r2SCAN gives an In atom (bonded to 6 O; 3.83 Å from the defect) at an O vacancy with one H 2.3 Å away (charge -1; as H on metal; the missing O was bonded to 1 In and 3 Zn; the metals nearest to the vacant site are In at 1.5 Å, Zn at 1.7 Å, Zn at 1.9 Å, Zn at 2.4 Å and Zn at 3.4 Å) in indium zinc oxide (amorphous, 1 In per 1 Zn) (remark: not checked against measurements; a learned potential made the glass; it may ionize in a larger cell; metals trap two of the electrons, and in HSE06 such forms are almost never as stable as charge +1; without the cell's charged background, about 0.2 eV higher per unit of positive charge; with the core hole its sign may differ) a ΔEB(In 1s, initial state) with respect to the pristine-film In average of -0.01 eV and an initial-state indium 1s core-electron binding energy minus that of the same atom without the defect of 0.20 eV.
harmonic transition-state theory on optB88-vdW//rev-vdW-DF2 gives the reaction Si3H8* → SiH3SiH2* + SiH3* on Si-terminated MnP-type RhSi(011) (axes b < a < c) precovered with 4.4 PF3 per nm² (1.58 nm² of surface per periodic cell) (remark: the same calculation in rev-vdW-DF2 missed its lab check on clean surfaces' barriers; it may split as it lands; only an estimate, as no saddle converged) a log10 k_fwd (s⁻¹) at 200 °C of 3.7, a log10 k_fwd (s⁻¹) at 300 °C of 5.0 and a log10 k_fwd (s⁻¹) at 400 °C of 6.0.
binary-encounter-Bethe (BEB) theory on G0W0 levels//ωB97X-D3(BJ) gives gaseous PCl2(NHtBu) (name: (tert-butylamino)dichlorophosphine) (remark: not checked against measurements) a total electron impact ionisation cross-section at 70 eV of 24.1 Å², a total electron impact ionisation cross-section at 100 eV of 23.2 Å², a total electron impact ionisation cross-section at 200 eV of 18.1 Å², a total electron impact ionisation cross-section at 500 eV of 10.4 Å² and a total electron impact ionisation cross-section at 1000 eV of 6.27 Å².
ωB97X-D3(BJ) predicts that the gas-phase ligand exchange Sb(N(CH3)2)3 + AlCl3 → Sb(N(CH3)2)2Cl + Al(N(CH3)2)Cl2 has a new Sb–Cl bond length in the first product of 2.39 Å, a first-product Mayer bond order for the newly created Sb–Cl bond of 0.91, a Hirshfeld stockholder charge on the first product's antimony atom of 0.47 e, an Al-N distance (new bond, second product) of 1.75 Å, a second-product Mayer bond order for the newly created Al–N bond of 1.25 and a charge on the aluminum centre in the second product by Hirshfeld partitioning of 0.55 e.
PBE0-D3(BJ)//ωB97X-D3(BJ) predicts that the reactant complex of the gas-phase abstraction Rh(MeCp)(chd) + NH2 → Rh(cyclo[C(CH2)CHCHCHCH])(chd) + NH3 (doublet; chd: 1,3-cyclohexadiene) (remark: not checked against measurements) has a H_rel (298 K, separated reactants as zero) of -0.8 kJ/mol.
LAK on r2SCAN geometries gives an H atom (of a hydroxyl; nearest O at 0.982 and 2.06 Å; its O has Ga at 1.94 Å (which has 4 O), Ga at 2.04 Å (6 O), In at 2.46 Å (3 O)) at interstitial H (charge -1; as a hydroxyl; nearest metals Ga at 2.5 Å, Ga at 2.6 Å, In at 2.9 Å, In at 3.1 Å and Ga at 3.3 Å) in amorphous In-Ga oxide (In:Ga = 1:2) (remark: such values missed their lab check, which had only other elements; a learned potential made the glass; it may ionize in a larger cell; metals trap two of the electrons, and in HSE06 such forms are almost never as stable as charge +1) a ²H QCC (C_Q) of 0.248 MHz and an EFG asymmetry parameter η of 0.03.
PBEsol gives a single adsorbed titanium atom on (111)-oriented gold strained 3% in biaxial tension (remark: the same calculation in r2SCAN+rVV10 missed its lab check on metal adatoms; the adatom is metastable, as it's lower once it enters or rearranges the surface; functionals disagree on its spin) an Eb of the adatom relative to the free atom (negative = bound) of -4.615 eV.
rev-vdW-DF2 gives the surface dissociation step CH₃CCHC* + * → CH₂CCHC* + H* on Al/Ru-terminated RuAl(110) (remark: this method missed its lab check) an Ea from the adsorbed reactant of 0.34 eV.
PBEsol ΔSCF on r2SCAN+rVV10 geometries predicts that a surface W atom (bonded to O and 10 W, and to O of the adsorbate; 1.2 Å below the adsorbate-free surface's top heavy atom) beside the adsorbed product of the step H2O → OH* + H* (H2O dissociates at a bond to H) on W(110) with half a monolayer of O adsorbed at three-fold hollows in a (2×1) pattern (surface coverage 0.88 nm⁻²) (remark: its lab check passed, but had no case like this; the product may have lower forms) has a W 4f7/2 binding energy (referenced to the Fermi level, calibrated to one measured line) of 31.70 eV and a W 4f7/2 chemical shift referenced to the substrate's own W 4f7/2 line of 0.31 eV.
PBEsol on rescaled r2SCAN geometries predicts that a freestanding 0.8-nm-thick (110)-oriented thin film of TiSi₂ [#63] (atomic layers: 14, termination: Si on both faces, as-cut spacing to next Si layer: 0.40 Å, temperature: 300 K, transport direction: [1-10]) (remark: not checked against measurements) has a ballistic-limit G/W of 4.07 G₀/nm, a Sharvin conductance per unit cross section GSh/A of 0.398 ×10¹⁵ S/m², a ballistic conductance per unit area relative to bulk of 1.58 and a (σ/τ)/(σ/τ)_bulk at equal constant τ of 1.12.
HSE06 gives Mn incorporated on the Al sublattice (Mn_Al) in α-Al₂O₃ (charge 0, spin 2, about C1 symmetry, nucleus: O with 3 Al at 1.83 to 1.95 Å and 1 Mn at 1.97 Å, 1.97 Å from the atom with the most spin) a smallest-magnitude principal value of the ¹⁷O hyperfine tensor of -8.77 MHz, an intermediate-magnitude principal value of the ¹⁷O hyperfine tensor of -9.37 MHz, a ¹⁷O principal hyperfine coupling constant (largest in magnitude) of -13.2 MHz and an A_iso^core(¹⁷O) of 1.89 MHz.
r2SCAN ΔSCF on r2SCAN+rVV10 geometries predicts that a Si atom (in SiH3; bonded to 3 H, and to Si of the surface) of the adsorbed product of the step Si-H* + SiH3(NiPr2) → Si-SiH3* + HNiPr2 on Si(110) surface with each outermost Si atom capped by one H atom (surface coverage 0.80 nm⁻²) (remark: not checked against measurements; the product may have lower forms) has a Si 2p3/2 CLS (reference: Si bonded to 3 H and N in SiH₃(NiPr₂) gas) of -1.68 eV, a ground-state (initial-state) contribution to the Si 2p3/2 CLS relative to Si bonded to 3 H and N in gas-phase SiH₃(NiPr₂) of 0.36 eV and a final-state (screening) contribution to the Si 2p3/2 core-level shift relative to Si bonded to 3 H and N in gaseous SiH₃(NiPr₂) of -2.04 eV.